{"compound": "free-standing Hf0.5Zr0.5O2 slab (parent phase: tetragonal P42/nmc, orientation: (112), cation layers: 8)", "system": "1 O replaced (2 Cl for each) per 37 Å² surface cell per side, layer-by-layer Hf/Zr ordering, indices of the 3.6 × 3.6 × 5.2 Å bulk cell", "method": "LDA on r²SCAN+rVV10 geometries", "remark": "not checked against measurements; it may have no barrier to the lower form; rough, as the bare film leaves this phase; only metastable", "energy change from the bare film (per O replaced by 2 Cl, taking up HCl and giving off H2O, negative if favorable) [eV]": -2.248}